Computed values

compound & symmetry & case & theory & result \\
\hline
YAu2Ga2 & I4/mmm & neutral Y on the Ga site, 25-atom cell & DFT (r2SCAN) & mean outward shift of the defect site's first shell of neighbours 0.128 Å; largest shift of a host atom 0.179 Å \\
(10-10)-oriented CaSb surface & P6_3/mmc & 8.2 Å film & DFT (r2SCAN) & mean distance to the nearest neighbour 3.030 Å; distance between the film's outermost nuclei 5.968 Å; shortest distance between two atoms 2.881 Å \\